Simulation summary

## C18H20CuN4O6 [No. 2]
r2SCAN+rVV10 results
magnetisation μ0M: 0.026 T

## La3Co4Al2 [No. 12]
r²SCAN results
magnetisation μ0M: 0.34 T
electron spin polarisation at εF: -4 %

## VCo2Ni5 [No. 42]
r²SCAN results
magnetisation μ0M: 0.66 T
electron spin polarisation at εF: -71 %

## Mg2MnRh9 [No. 123]
r²SCAN results
magnetisation μ0M: 0.22 T
electron spin polarisation at εF: 28 %

## NiBrCl2 [No. 2]
r2SCAN+U+rVV10 results
magnetisation μ0M: 0.24 T

## Cs2Hg2UTe4 [No. 10]
r2SCAN+rVV10 results
magnetisation μ0M: 0.067 T

## Zr3Fe8Co [No. 160]
r²SCAN results
magnetisation μ0M: 1.22 T
electron spin polarisation at εF: -34 %

## Sc2Mn12GaGe11 [No. 187]
r²SCAN results
magnetisation μ0M: 0.017 T
electron spin polarisation at εF: -18 %

## Sr2PuS4 [No. 55]
r2SCAN+rVV10 results
magnetisation μ0M: 0.25 T

## Sr8TlIn2 [C2/m]
r²SCAN results
magnetisation μ0M: 0.025 T
electron spin polarisation at εF: 90 %

## Ni12CuSn3 [P4/mmm]
r²SCAN results
magnetisation μ0M: 0.18 T
electron spin polarisation at εF: -64 %

## Co7Al3 [No. 12]
r²SCAN results
magnetisation μ0M: 1.08 T
electron spin polarisation at εF: -37 %

## SrLa2Pd [No. 63]
r²SCAN results
magnetisation μ0M: 0.064 T
electron spin polarisation at εF: -28 %

## Fe3Rh2Pd3 [No. 47]
r²SCAN results
magnetisation μ0M: 1.36 T
electron spin polarisation at εF: -43 %

## Ba3ZrRu2O9 [No. 194]
r²SCAN results
magnetisation μ0M: 0.11 T
electron spin polarisation at εF: -93 %

## CoPtNpO6 [P-31c]
r2SCAN+U results
magnetisation μ0M: 0.44 T

## Na4Mn3TiSe8 [No. 166]
r²SCAN results
magnetisation μ0M: 0.44 T
electron spin polarisation at εF: 100 %

## CaTi2S4 [C2/m]
r²SCAN results
magnetisation μ0M: 0.16 T
electron spin polarisation at εF: 99 %

## Cs2CuF4 [No. 139]
r²SCAN results
magnetisation μ0M: 0.068 T

## Co3Pt [No. 44]
r²SCAN results
magnetisation μ0M: 1.46 T
electron spin polarisation at εF: -62 %
experimental value: Co3Pt (phase not stated): saturation magnetisation 1.382 T (chemically ordered)

## SrMn2F6 [No. 162]
r2SCAN+U results
magnetisation μ0M: 0.85 T

## Rb2LiUCl6 [No. 225]
r2SCAN+U results
magnetisation μ0M: 0.12 T

## C20H34N6NiO4 [No. 2]
r2SCAN+rVV10 results
magnetisation μ0M: 0.045 T

## Li4Cu3AcF12 [No. 204]
r2SCAN+U results
magnetisation μ0M: 0.11 T
electron spin polarisation at εF: -100 %

## KSn2MoF8 [P-1]
r2SCAN+U results
magnetisation μ0M: 0.18 T

## Sc4AgAl [No. 12]
r²SCAN results
magnetisation μ0M: 0.26 T
electron spin polarisation at εF: 28 %

## Sr12MgGa6 [No. 204]
r²SCAN results
magnetisation μ0M: 0.007 T
electron spin polarisation at εF: 37 %

## CrZrS2Br2 [No. 25]
r2SCAN+rVV10 results
magnetisation μ0M: 0.25 T
electron spin polarisation at εF: -65 %

## BaFeSi3 [I4mm]
r²SCAN results
magnetisation μ0M: 0.24 T
electron spin polarisation at εF: -36 %

## CsK2PuCl6 [No. 146]
r2SCAN+U results
magnetisation μ0M: 0.16 T

## Ni3Cr2Ti(PO4)6 [No. 146]
r2SCAN+U results
magnetisation μ0M: 0.056 T
electron spin polarisation at εF: 100 %

## EuSn [No. 63]
r²SCAN results
magnetisation μ0M: 1.29 T
electron spin polarisation at εF: 80 %